Simulation summary

An O atom (bonded to 2 Ga and 1 Zn at 1.85 to 2.06 Å) in amorphous GaZnO_x (Ga/Zn = 5/1) (quenched structure 5, no defects) was studied in HSE06 on r²SCAN geometries (remark: such values missed their lab check; a learned potential made the glass), where its quadrupole coupling C_Q of ¹⁷O equals 6.09 MHz. gaseous MgCp(vinyl) (name: (cyclopentadienyl)(vinyl)magnesium) was studied in binary-encounter-Bethe (BEB) theory on G0W0 levels//ωB97X-D3(BJ) (remark: not checked against measurements), where its electron energy at the peak of the ionization cross section equals 68 eV. Within harmonic transition-state theory on rev-vdW-DF2, the reaction Rh(CH2CHCHCH2)(Cp)* → Rh(CH2CHCHCH2)* + (Cp)* on Rh(100) (remark: this method missed its lab check on barriers; it probably has a faster way to split) is found to have a log10 of the backward rate constant in s⁻¹ (300 °C, per site at unit coverages) of -0.1 and a log10 of the reaction probability per collision from the gas (300 °C) of 0.0. An O atom (bonded to 2 Ga and 1 Zn; 3.53 Å from the defect) at an O vacancy holding one H (charge -1; as H on metal; the missing O was bonded to 2 In and 2 Zn; nearest metals Zn at 1.8 Å, Zn at 1.9 Å, In at 2.4 Å, In at 3.1 Å and Zn at 3.5 Å) in non-crystalline In–Ga–Zn oxide with [In]:[Ga]:[Zn] = 2:1:3 was studied in HSE06 on r²SCAN geometries (remark: such values missed their lab check; a learned potential made the glass; the structure isn't a minimum in HSE06; it may ionize in a larger cell; metals trap two of the electrons, and in HSE06 such forms are almost never as stable as charge +1), where its quadrupole coupling C_Q of ¹⁷O equals -4.17 MHz.